We ran DFT (PBEsol) on GeO8Zr3 (I-42m, #121) and found that its calculated smallest direct gap is 4.188 eV.
When ordered Sn0.25Ge0.25Si0.5O2 (Cmm2, #35) (+1.2% [100] uniaxial strain) is calculated with MACE-MPA-0+D3(BJ) (machine-learned potential), the energy relative to the unstrained cell is 1.808 meV/atom and the uniaxial stress, positive in tension is 5.104 GPa.